Task: estimate the r²SCAN+rVV10 result for a free-standing (001) slab of polar orthorhombic (Pca21) ZrO2 with 6 cation layers (bulk P ∥ c, 1 H2O/face taken up in a 27 Å² cell, P+ and P− faces as cut) (remark: not checked against measurements; the film left that phase as it relaxed, and what it became depends on the search).
Answer: eff. coordination no., cation layer 1 from the positive-polarization side 5.8, eff. coordination no., cation layer 2 from the positive-polarization side 6.5, eff. coordination no., cation layer 3 from the positive-polarization side 6.7, eff. coordination no., cation layer 4 from the positive-polarization side 6.7, eff. coordination no., cation layer 5 from the positive-polarization side 6.8 and eff. coordination no., cation layer 6 from the positive-polarization side 6.1